Simulation summary

| formula | case | functional | remark | nuclear quadrupole coupling constant C_Q of ¹⁷O [MHz] |
|---|---|---|---|---|
| amorphous phase of In-Ga-Zn-O with 3:2:1 cation stoichiometry | O atom (bonded to 1 In and 2 Ga; 2.94 Å from the defect) at an O vacancy (charge +2; the missing O was bonded to 4 In; nearest metals In at 2.4 Å, In at 2.4 Å, In at 2.6 Å, In at 2.7 Å and Ga at 3.3 Å) | LAK on r2SCAN geometries | such values missed their lab check; a learned potential made the glass; includes a lasting rearrangement of the glass | 5.35 |